Calculated properties

When ZrV2SeS5 in Cm is calculated with LDA, the net magnetic moment is 0.20 μB/atom. When Co4CO in Fdd2 is calculated with r²SCAN, the net magnetic moment is 1.00 μB/atom. We ran Hartree-Fock on C16H28CuN2O2 in C2/c (-0.75% biaxial strain in the (100) plane) and found that its net magnetic moment is 0.02 μB/atom. When Mn3FePt4 in P2/m is calculated with GAM, the net magnetic moment is 2.10 μB/atom.